Simulation summary

Ge$_{2}$MgS$_{2}$Te (No. 164) was studied in MACE-MPA-0 (machine-learned potential) (remark: without LO-TO splitting), where its highest phonon wavenumber at q = 0 (without LO–TO splitting) equals 248 cm-1.
Cu4ZnAl (P-1) was studied in GGA-PBEsol (remark: doubtful: it relaxed to a cell whose proportions differ from the given one's by over 8%), where its DOS near E$_{F}$ (about ±0.2 eV) equals 0.266 states/eV per atom.
Cs4Au2PBi (Amm2) was studied in GGA-PBEsol, where its formation enthalpy equals -0.4 eV/atom.
Within HISS, 3R-tantalum(IV) selenide (under 8 GPa) is found to have a DOS near E$_{F}$ (about ±0.2 eV) of 0.576 states/eV per atom and an average v$_{F}$ of 3.750 10⁵ m/s.
Within GGA-PBEsol, Al$_{2}$In$_{2}$Li$_{4}$Se$_{3}$S$_{5}$ (No. 1) (remark: doubtful) is found to have a hole eff. mass (directional harmonic avg.) of 0.673 m0.
Within TM, SbAs$_{3}$Te$_{6}$ (No. 11) ((001) plane strained biaxially by +1.2%) is found to have a calculated energy band gap of 0.4 eV.
Within HSE, NbLa$_{3}$O$_{7}$ (No. 62) is found to have a formation enthalpy of -3.4 eV/atom.
Within rev-vdW-DF2, WVSe$_{2}$Te$_{2}$ (No. 187) is found to have a volumetric mass density of 7.892 g/cm^3, a nearest-neighbor distance averaged over all atoms of 2.621 Å, a lattice parameter a of 3.410 Å, a c-axis length of 13.54 Å and a mean distance between the tungsten site and the 6 closest atoms of 2.568 Å.
SrBa$_{2}$Cl$_{6}$ (No. 189) was studied in r²SCAN, where its bulk modulus equals 39 GPa.
CuSr$_{2}$P$_{2}$O$_{8}$ (No. 12) was studied in HSE, where its largest single-site spin moment (m$_{max}$) equals 0.725 μB and its median optical excitation energy equals 13.90 eV.
Within r2SCAN+rVV10, CoIrMo$_{2}$ (No. 123) is found to have an atomic volume of 14 Å³/atom.
Within vdW-DF, alpha-elemental nitrogen (No. 205) (sheared by +1.5% between the [001] and [110] axes) (remark: doubtful) is found to have a hole eff. mass (directional harmonic avg.) of 8.030 m0.
Within LDA (VWN), Ti$_{7}$Te (No. 225) (under 9 GPa) is found to have a DOS near E$_{F}$ (about ±0.2 eV) of 1.302 states/eV per atom.
Within vdW-DF, GaYI$_{2}$Cl$_{2}$ (No. 2) ((001) plane strained biaxially by -1%) is found to have a calculated energy band gap of 1.6 eV.
Within GGA-PBEsol, Cr$_{3}$SiP (No. 63) is found to have an atomic volume of 13 Å³/atom.
Within r2SCAN+rVV10, AuZnI3 (C2/m) (on the lattice of InZnI3) (remark: doubtful: a control may not isolate what it is meant to, or may not be quite as described) is found to have a median optical excitation energy of 6.255 eV.
Ru$_{2}$MoNb$_{3}$ (No. 123) (-1.5% uniaxial deformation along [001]) was studied in r²SCAN (remark: doubtful: the k-mesh, or the interpolation on it, may be too coarse), where its DOS near E$_{F}$ (about ±0.2 eV) equals 0.718 states/eV per atom.
CdHgSSe (No. 8) was studied in HSE12s, where its calculated energy band gap equals 1.0 eV.
Within rev-vdW-DF2, 3R-tungsten(IV) sulfide (No. 160) (+1% uniaxial deformation along [1$\bar{1}$00]) is found to have an energy relative to the unstrained structure of 1.132 meV per atom and an applied uniaxial stress (σ > 0 for tension) of 2.214 GPa.
Within DD-r2SCANH, RbCuWO4 (I-4) (-3% biaxial strain in the (001) plane) is found to have a calculated min. direct gap of 4.722 eV.
Within HSE, SnOsNbLi (No. 216) is found to have a calculated energy band gap of 0.9 eV.
CoMoTi (No. 156) was studied in GGA-PBEsol, where its formation enthalpy equals 0.2 eV/atom.
Mg$_{3}$S$_{2}$Te (No. 71) was studied in B3PW91, where its calculated energy band gap equals 2.1 eV.
Within r²SCAN, Ti2Sn (P63/mmc) is found to have a DOS near E$_{F}$ (about ±0.2 eV) of 0.472 states/eV per atom, a VRH shear modulus G of 67.11 GPa, a VRH Young's modulus of 170.3 GPa, a C$_{11}$ of 225.6 GPa, a C$_{12}$ of 105.1 GPa and a C$_{13}$ of 45.47 GPa.